HSE06 on r2SCAN geometries gives an extra Mg atom in amorphous InGaZnO4 (charge +2, Fermi level at mid-gap, mean over cells' lowest sites) (remark: not checked against measurements; a learned potential made the glass) an incorporation energy relative to an isolated Mg atom of -7.11 eV. rev-vdW-DF2 predicts that the conversion of Mo(C6H6)2(g) + Si2H6(g) into MoSi2(s) + 2 C6H6(g) + 3 H2(g) (remark: this method missed its lab check, putting depositions too far uphill) has a reaction energy (electronic) of -3.42 eV, a free energy change of the reaction at 200 °C, 1 bar of each gas of -5.14 eV, a free energy change of the reaction at 300 °C, 1 bar of each gas of -5.47 eV and a free energy change of the reaction at 400 °C, 1 bar of each gas of -5.81 eV. r2SCAN+rVV10//rev-vdW-DF2 gives the reaction Al(CH3)BrCl* → Al(CH3)Cl* + Br* on Al/Sc-terminated Al3Sc(111) (remark: this method puts whole depositions too far uphill) a reaction energy relative to isolated adsorbed species, without coadsorbate interactions of -0.22 eV. r2SCAN+rVV10 gives initially bare wurtzite ZnO(10-10) with 6.0 O per 100 Å² each replaced by 2 Cl (1.34 nm² cell) a mean Bader charge before modification of surface Zn bonded to 1 Cl of the added atoms of 1.27 e, a mean Bader charge of surface Zn bonded to 1 added Cl, after modification of 1.27 e, an average backbond length to O before the modification for surface Zn bound to 1 of the added Cl (intact backbonds only) of 1.932 Å and a dbb(Zn–O), mean over intact back bonds, after modification, surface Zn bonded to 1 added Cl of 1.972 Å. LAK with a full core hole on r2SCAN geometries gives an O atom (neighbours In at 2.02 Å (which has 5 O), In at 2.05 Å (5 O), In at 2.17 Å (5 O); 2.24 Å from the defect) at an O vacancy (charge +2; the missing O was bonded to 3 In; nearest metals In at 2.3 Å, In at 2.6 Å, In at 2.7 Å, Ga at 2.8 Å and Ga at 3.1 Å) in InGaZnO4 quenched into the amorphous state at 3 K ps⁻¹ (1 eV broadening, energy scale calibrated to ZnO's measured peak) (remark: such values missed their lab check; a learned potential made the glass) a X-ray absorption onset E_onset at the O K edge (0.25 Mb criterion) of 531.10 eV, an absorption-weighted mean photon energy ⟨E⟩ at the O K edge from 528 to 548 eV of 538.23 eV, an energy of the 1st of 3 peaks in the oxygen K-edge X-ray absorption spectrum of 532.7 eV, an O K-edge NEXAFS peak energy (2nd peak out of 3) of 536.5 eV and an E_peak (O K-edge absorption, peak 3 of 3) of 538.1 eV. CCSD(T)//ωB97X-D3(BJ) gives the removal of one iodine atom from an isolated OsI2 molecule to leave OsI (remark: not checked against measurements; includes a large, rough spin-orbit shift) a 0 K bond dissociation energy of 3.00 eV. r2SCAN meta-GGA predicts that N_O in a-Ga2O3 (at an O site originally bonded to Ga at 1.90 Å, Ga at 1.90 Å, Ga at 1.98 Å) (remark: a learned potential made the glass; not checked against measurements, and a related check on crystals missed; one site in one model) has an energy of the oxygen vacancy filling reaction with half a molecule of N2 (defect charge 0 unfilled and -1 filled, Fermi level at the conduction band minimum, negative if favoured) of -1.25 eV and an energy of the oxygen vacancy filling reaction with half a molecule of N2 (defect charge +2 unfilled and -1 filled, Fermi level at the conduction band minimum, negative if favoured) of -1.93 eV. r2SCAN with HSE06 band edges gives interstitial C in hexagonal La2O3 in P-3m1 (in the growth that favours it most, with chemical potentials relative to the elements of 0 eV for C) (remark: a lower state may be missing; not checked against measurements) a defect formation energy ΔHD,q (q = +4, EF = EV) of -7.00 eV, a defect formation energy ΔHD,q (q = +3, EF = EV) of -3.67 eV, a defect formation energy ΔHD,q (q = +2, EF = EV) of -1.31 eV, a defect formation energy ΔHD,q (q = +1, EF = EV) of 1.85 eV, a defect formation energy ΔHD,q (q = 0, EF = EV) of 4.31 eV and a defect formation energy ΔHD,q (q = -1, EF = EV) of 7.90 eV.